First-principles data

compound & space group & functional & result \\
\hline
VN$_{2}$Br$_{2}$ & Immm & HSE06+D3 & theoretical minimum direct energy gap 2.68 eV; theoretical density 3.69 g/cc \\
Rb2AgNbS4 & Fddd & HSE & theoretical minimum direct energy gap 2.88 eV \\
Cs$_{3}$TeCl & P6$_{3}$/mmc & HSE & theoretical minimum direct energy gap 3.28 eV \\
Na3BiSnO5 & C2/m & HSE & theoretical minimum direct energy gap 3.79 eV \\
NH2TeF5 & P21 & r2SCAN+D4 & theoretical minimum direct energy gap 3.68 eV \\
ThPbF$_{6}$ & Pmma & HSE & theoretical minimum direct energy gap 7.19 eV \\
MoSi2-type Al$_{2}$Os & - & r2SCAN+rVV10 & theoretical minimum direct energy gap 1.48 eV \\
Cs3SbS2F4 & P1 & HSE & theoretical minimum direct energy gap 2.53 eV \\
orthorhombic CsCaI3 & Pnma & HSE & theoretical minimum direct energy gap 5.15 eV \\
K2PdPo2 & Immm & HSE & theoretical minimum direct energy gap 1.47 eV \\
Hg3SbAsS3 & P3 & HSE & theoretical minimum direct energy gap 2.42 eV; theoretical E$_{gap}$ with SO coupling 2.04 eV \\
ThCaF$_{6}$ & P$\bar{6}$ & r²SCAN & theoretical minimum direct energy gap 7.42 eV \\